DFT results

Pd₃Cu₂AuPt₂ [C2/m]
functional: GGA-PBEsol
remark: doubtful
excess enthalpy over a mechanical mixture of I4/mmm Pt₂AuCu₅ and I4/mmm Pt₂AuPd₅: -2.109 meV/atom